DFT results

ordered Hf0.5Zr0.5O2 (Pc), gold replacing hafnium, polar orthorhombic phase, Hf and Zr in alternate (001) planes, charge 0, spin 1/2, about C1 symmetry, nucleus: Hf with 7 O at 2.05 to 2.25 Å, 4.56 Å from the atom with the most spin
functional: r²SCAN on HSE06 geometries
remark: hardly checked against measurements for such a metal; the isotropic part lacks core polarization
isotropic ¹⁷⁷Hf hyperfine coupling a: -2.28 MHz
axial ¹⁷⁷Hf hyperfine coupling b (A∥ = a + 2b): 0.40 MHz

reaction of Rh(C5H7O2)(cod) with BCl3 in the gas phase to give Rh(cod)Cl and BCl2OC(CH3)(CHC(CH3)(O)), acac: acetylacetonate, cod: 1,5-cyclooctadiene
functional: transition-state theory with Eckart tunneling on PW6B95-D3(BJ)//ωB97X-D3(BJ)
remark: not checked against measurements; overstated, as the saddle lies below the reactants
log10 of the rate constant in cm³ molecule⁻¹ s⁻¹ (100 °C, high-pressure limit): -14.6
log10 of the rate constant in cm³ molecule⁻¹ s⁻¹ (200 °C, high-pressure limit): -14.7
log10 of the rate constant in cm³ molecule⁻¹ s⁻¹ (300 °C, high-pressure limit): -14.8
log10 of the rate constant in cm³ molecule⁻¹ s⁻¹ (400 °C, high-pressure limit): -14.9

amorphous GaZnO_x (Ga/Zn = 1/1), O atom (bonded to 2 Ga and 1 Zn at 1.79 to 1.94 Å), pristine, quenched model 4
functional: HSE06 on r²SCAN geometries
remark: such values missed their lab check; a learned potential made the glass
quadrupole coupling C_Q of ¹⁷O: 5.65 MHz

amorphous GaZnO_x (Ga/Zn = 1/2), Ga atom (bonded to 4 O; 3.94 Å from the defect) at interstitial H (charge +1; as a hydroxyl; nearest metals Ga at 2.4 Å, Zn at 2.5 Å, Zn at 2.5 Å, Zn at 2.7 Å and Zn at 2.7 Å)
functional: DFT (r2SCAN)
remark: such values missed their lab check; a learned potential made the glass; includes a lasting rearrangement of the glass
quadrupole coupling C_Q of ⁷¹Ga: 16.6 MHz
field-gradient asymmetry η: 0.41

monoclinic ZrO2 (P21/c), Fe on Zr's site, charge -2, spin 2, about C1 symmetry, nucleus: Zr with 7 O at 1.96 to 2.34 Å, 3.87 Å from the atom with the most spin
functional: DD-PBE0 on HSE06 geometries
remark: hardly checked against measurements for such a metal; the isotropic part lacks core polarization
axial ⁹¹Zr hyperfine coupling b (A∥ = a + 2b): -0.23 MHz

zinc-blende ZnS (F-43m), interstitial Co, in the growth that favours it most, with chemical potentials relative to the elements of 0 eV for Co
functional: r²SCAN with HSE06 band edges
remark: a lower state may be missing; not checked against measurements
formation energy with Fermi level at valence band top (charge +2): -0.50 eV
formation energy with Fermi level at valence band top (charge +1): 0.33 eV
formation energy with Fermi level at valence band top (charge 0): 3.15 eV
formation energy with Fermi level at valence band top (charge -1): 6.51 eV
formation energy with Fermi level in mid gap: 2.02 eV

amorphous multicomponent oxide with In, Ga and Zn cations in a mole ratio of 1:4:1, O atom (bonded to 3 Ga at 1.82 to 1.88 Å), pristine, quenched model 4
functional: HSE06 on r²SCAN geometries
remark: such values missed their lab check; a learned potential made the glass
quadrupole coupling C_Q of ¹⁷O: 5.51 MHz

alpha-Al2O3 (R-3c), Hg on Al's site, charge +1, spin 1, about C3 symmetry, nucleus: Al with 6 O at 1.84 to 1.98 Å, 3.27 Å from the atom with the most spin, mean of 3 alike
functional: DD-PBE0 on HSE06 geometries
remark: the isotropic part lacks core polarization
isotropic ²⁷Al hyperfine coupling a: -3.58 MHz
axial ²⁷Al hyperfine coupling b (A∥ = a + 2b): 0.34 MHz

ferroelectric orthorhombic HfO2, complex of an oxygen self-interstitial and silicon replacing hafnium, charge -1, spin 1/2, about C1 symmetry, nucleus: Hf with 7 O at 2.03 to 2.21 Å, 3.42 Å from the atom with the most spin
functional: PBEsol on HSE06 geometries
remark: this charge is never the stable one; the electron may be partly the host's own
net spin on the atom (in its Voronoi cell): 0.008 electrons

Q³ α-cristobalite SiO2(101) surface (4.9 SiOH nm⁻²), band of the O-H stretch of OH bonded to Si (one mode per cell) at the reacting site before the step O-SiMe3* + AlMe3 → O-AlMe2* + SiMe4 (earlier: SiMe3(NMe2) binds at O-H and loses NMe2 as HNMe2), 1.6 nm² supercell
functional: DFT-PBEsol
remark: not checked against measurements
infrared intensity (per cell, field normal to the surface): 32 km/mol

(100) surface of LiF, ligand transfer F* + TiBr4 → Br* + TiFBr3, which hands Br to a top Li atom (originally bonded to 5 F), surface unit cell of 1.18 nm²
functional: r²SCAN+rVV10
remark: this method missed its lab check on barriers; a lower path may exist; the products lie above the transition state; the saddle covers only part of the step
activation barrier (from the start of the path): 0.13 eV
transition-state energy (relative to the separated reactants): -0.32 eV
overall barrier (largest rise from any state to a later one, desorption included): 0.64 eV

ZnEt2 adsorbed on bare Ru(10-10), coverage 1.09 per nm², intact
functional: rev-vdW-DF2
remark: at best metastable, as a reacted form is lower in r2SCAN+rVV10
shortest bond from adsorbate Zn to surface Ru: 2.57 Å